Calculated properties

r2SCAN with HSE06 band edges run on largely disordered AgOs on amorphous ZrO2 with 2 O/nm² between them (remark: a learned potential made the glass; doubtful) finished: p-type SBH = 3.338 eV
r2SCAN with HSE06 band edges run on Lu3Si/HfO2 interface (remark: a learned potential made the glass; doubtful) finished: p-type SBH = 4.555 eV
r2SCAN with HSE06 band edges run on crystalline NbTc/ZrO2 interface, with 2 interfacial O atoms per nm² (remark: a learned potential made the glass; doubtful) finished: p-type SBH = 3.861 eV
r2SCAN with HSE06 band edges run on crystalline Ta3Pb/ZrO2 interface (remark: a learned potential made the glass; doubtful) finished: p-type SBH = 4.191 eV